Calculated properties

ZrIrPdAl [F-43m]
functional: OFR2
formation energy: -0.87 eV/atom

LiNbO3-type ZnGeO3 [R3c]
functional: DFT (LDA)
formation energy: -1.88 eV/atom

HfCu2 intermetallic [P6/mmm]
functional: PET-OMat-S (machine-learned potential)
formation energy: -0.15 eV/atom

ordered HfS1.75Se0.25 [Cm], isolated sheet, 1-layer-thick film
functional: rVV10
formation energy: -1.55 eV/atom

Mo3Ru5 [P-6m2]
functional: PET-MAD-S 1.6 (machine-learned potential)
formation energy: 0.07 eV/atom

La5NO2S4 [C2/m]
functional: BEEF-vdW
remark: doubtful: it includes the strain energy of another functional's geometry
formation energy: -2.61 eV/atom

ZnMgSSe [Cm]
functional: DFT (r2SCAN)
formation energy: -1.23 eV/atom

Al4Ga3InSb7As [P1]
functional: DFT (r2SCAN)
formation energy: -0.26 eV/atom